{"compound": "HfNi6Al", "space_group": "P4/mmm", "method": "LDA", "density of states within about 0.2 eV of the Fermi level [states/eV per atom]": 0.697}
{"compound": "LaIr3Rh2", "space_group": "P6/mmm", "method": "MS-PBEl", "density of states within about 0.2 eV of the Fermi level [states/eV per atom]": 1.202}
{"compound": "Li2IrIn", "space_group": "F-43m", "method": "LDA", "density of states within about 0.2 eV of the Fermi level [states/eV per atom]": 0.305, "mean Fermi velocity [10⁵ m/s]": 8.145}
{"compound": "Y3AuZn2", "space_group": "P-3m1", "method": "r2SCAN", "density of states within about 0.2 eV of the Fermi level [states/eV per atom]": 0.642, "Drude plasma energy (mean over directions) [eV]": 3.820, "Drude plasma energy (in the basal plane) [eV]": 4.029, "Drude plasma energy (along c) [eV]": 3.362, "resistivity times mean free path, ρλ (mean over directions) [10⁻¹⁶ Ω m²]": 15.73, "resistivity times mean free path, ρλ (in the basal plane) [10⁻¹⁶ Ω m²]": 14.26}
{"compound": "Ge4PbC3", "space_group": "P3m1", "system": "in the unit cell of Ge4SnC3", "method": "LDA", "remark": "doubtful", "density of states within about 0.2 eV of the Fermi level [states/eV per atom]": 0.224}
{"compound": "VNb2N3", "space_group": "Cm", "method": "HSE06", "density of states within about 0.2 eV of the Fermi level [states/eV per atom]": 0.043}
{"compound": "Hf4C2SbTe", "space_group": "P-6m2", "method": "r2SCAN", "remark": "doubtful: the average over energy may be far from the value at the Fermi level itself, and can even change the other way", "density of states within about 0.2 eV of the Fermi level [states/eV per atom]": 0.300}
{"compound": "AgAl4", "space_group": "R-3m", "system": "+2% strain applied along the [11-20] axis", "method": "r2SCAN", "density of states within about 0.2 eV of the Fermi level [states/eV per atom]": 0.299, "energy relative to the unstrained cell [meV/atom]": 2.644, "uniaxial stress, positive in tension [GPa]": 2.486}
{"compound": "Ca2MgRu2", "space_group": "Immm", "method": "LDA", "density of states within about 0.2 eV of the Fermi level [states/eV per atom]": 0.359}
{"compound": "Ta2Cu", "space_group": "Fmmm", "method": "PBEsol", "density of states within about 0.2 eV of the Fermi level [states/eV per atom]": 0.712, "mean Fermi velocity [10⁵ m/s]": 4.679, "shear modulus (Hill average) [GPa]": 62.20, "Young's modulus (Hill average) [GPa]": 168.6, "Poisson's ratio (Hill average)": 0.355, "longitudinal speed of sound in a polycrystal [km/s]": 4.293}
{"compound": "ScBiS2", "space_group": "C2/c", "system": "-1.6% strain applied along the [010] axis", "method": "rMS-RPBEl", "density of states within about 0.2 eV of the Fermi level [states/eV per atom]": 0.120}
{"compound": "RhSn", "space_group": "P63/mmc", "method": "BEEF-vdW", "density of states within about 0.2 eV of the Fermi level [states/eV per atom]": 0.384}